Calculations on Fe$_{8}$O$_{9}$ [P-1, triclinic] with r2SCAN+U yield a lowest optical vibration at Γ of 98 cm⁻¹.